First-principles data

CdHg2S4Zn (I-42m); r2SCAN; DOS effective mass m_d* of the conduction band: 0.10 m_0; N_C (300 K): 7.9e+17 cm^-3; energy offset of the second conduction band from the first: 3.00 eV; hole mass: 0.72 m_0; hole DOS mass m_dh: 1.3 m_0; hole effective density of states (Nv) at 300 K: 3.9e+19 cm^-3
Ag3AlSe3 (P2_1/c); r2SCAN+rVV10; DOS effective mass m_d* of the conduction band: 0.29 m_0; N_C (300 K): 3.9e+18 cm^-3; energy offset of the second conduction band from the first: 0.68 eV; hole mass: 0.66 m_0; hole DOS mass m_dh: 1.1 m_0; hole effective density of states (Nv) at 300 K: 2.7e+19 cm^-3